Computed values

Q: What does VASP (PBEsol, Makov-Payne) give for Si-doped AlGaN (90% Al, [Si] = 10^19.5 cm⁻³) grown at 1200 °C with Δμ(N) = −1.1 eV?
A: The log₁₀ of the free-electron density ne in cm⁻³ is 19.05, the log10 of the fixed negative charge density in cm⁻³ is 18.43 and the thermodynamic supersaturation of the donor impurity is 0.231 eV.

Q: What does HSE (32% exact exchange) defect energies with charge neutrality give for Si-doped AlGaN (38% Al, [Si] = 10^17.9 cm⁻³) grown at 1300 °C with Δμ(N) = −1 eV?
A: The log₁₀ of the free-electron density ne in cm⁻³ is 17.73, the log10([V_cation]_total/cm⁻³), bound vacancies included is 10.37 and the thermodynamic supersaturation of the donor impurity is -0.548 eV.

Q: What does our DFT code (r²SCAN, Freysoldt) give for Si-doped AlGaN (85% Al, [Si] = 10^18 cm⁻³) grown at 1050 °C with Δμ(N) = −1 eV?
A: The log₁₀ of the free-electron density ne in cm⁻³ is 17.23 and the thermodynamic supersaturation of the donor impurity is 0.208 eV.

Task: estimate the HSE (32% exact exchange) defect energies with charge neutrality result for Si-doped AlGaN (40% Al, [Si] = 10^17.9 cm⁻³) grown at 1300 °C with Δμ(N) = −1 eV.
Answer: log₁₀ of the free-electron density ne in cm⁻³ 17.73, log10([V_cation]_total/cm⁻³), bound vacancies included 10.69 and thermodynamic supersaturation of the donor impurity -0.518 eV